Fe incorporated on the Nb sublattice in hexagonal NbS (niobium monosulfide) [P-6m2, no. 187] (25% Fe-doped) was studied in DFT-PBEsol, where its lattice parameter a equals 3.225 Å, its unit-cell parameter c equals 3.258 Å, its mean distance between the dopant and its 6 nearest neighbours equals 2.414 Å and its relative change in volume per atom equals -2.983 %.